formula  space group  method  result
thallium metaphosphate  P-42_1c  r2SCAN+rVV10  magnetic moment 0.0 μ_B/atom
BeEuP  P-6m2  r2SCAN  compression modulus 76 GPa
rubidium hexafluorotantalate  R-3m  HSE06  theoretical E_gap 8.4 eV
TlP6I  C2  r2SCAN+rVV10  magnetic moment 0.0 μ_B/atom